First-principles data

[DFT-PBEsol] NiCuAl2 (P4/mmm): volume = 12.2 Å³ per atom